Calculated properties

ilmenite-type MgSnO3 (R-3) was studied in hybrid DFT (HSE06), where its calculated smallest direct gap equals 4.51 eV.